{"formula": "β-Pt2Si", "case": "germanium replacing silicon (Ge(Si)) (site 1 of 2), x_Ge = 11.1%", "xc": "HSE06", "density of states within about 0.4 eV of the Fermi level [states/eV per atom]": 0.139}
{"formula": "LiYS2", "sg": "I41/amd", "case": "(110) surface, 9.5 Å film", "xc": "HISS", "electron affinity [eV]": 2.58}
{"formula": "SrAuP", "sg": "P213, #198", "xc": "HSE06", "volume [Å³ per atom]": 24.3}
{"formula": "HfAgCu4", "sg": "F-43m, #216", "xc": "PBEsol", "volume [Å³ per atom]": 13.5}
{"formula": "Cd4HgS4Se", "sg": "Imm2", "case": "(100) surface, 8.3 Å film", "xc": "HISS", "remark": "doubtful: it includes the strain energy of another functional's geometry", "surface energy [J/m²]": 0.38}
{"formula": "Zr8Rh", "sg": "I4/mmm, #139", "xc": "r2SCAN", "volume [Å³ per atom]": 21.6}
{"formula": "Rb4K4Ag4AsP3", "sg": "Cm, #8", "xc": "PET-OMAD-S+D3(BJ) (machine-learned potential)", "transverse speed of sound in a polycrystal [km/s]": 1.887, "elastic Debye temperature [K]": 208.4}
{"formula": "Au3Ag3Ga(10-11) slab", "sg": "P63/m, #176", "case": "slab thickness = 7.6 Å", "xc": "r2SCAN", "density of states within about 0.2 eV of the Fermi level [states/eV per atom]": 0.392}